[DFT (r2SCAN)] Ca₆Mg₂O (Fm3̄m): volume = 29.8 Å³/atom
[r2SCAN+U] SrCrF4 (I4/mcm): calculated least direct gap = 3.26 eV, calculated band gap with spin-orbit coupling = 3.21 eV
[r2SCAN+U] CaCoTi₂O₆ (R3): calculated least direct gap = 3.33 eV
[DFT (r2SCAN)] Se₃S (P3₁21): bulk modulus = 13 GPa
[DFT (r2SCAN)] FeRu3Si4 (R-3m): formation energy = -0.52 eV/atom
[DFT (PBEsol)] SrHfTaVCo₂RuSb₄ (R3m): magnetic moment = 0.00 μB/atom
[hybrid DFT (HSE06)] BaRh₂SnO₆ (Cmcm): volume = 15.3 Å³/atom
[r2SCAN+U+rVV10] NbVO₄ (I4₁md): bulk modulus = 227 GPa
[strained cells' levels (r2SCAN, without spin-orbit coupling)] Ag3AuIn2Ga2Te8 (P-4): holes' deformation potential = 2.7 eV
[DFT (r2SCAN)] cubic NiP₂: shear modulus = 121 GPa, Young's modulus = 288 GPa
[DFT (r2SCAN)] Nd₂Cd₆S₉ (P3̄1m): volume = 26.4 Å³/atom
[DFT (r2SCAN)] Na₁₁LiAl₄F₂₄(21̄1̄3) surface (R3̄): surface energy = 0.64 J/m2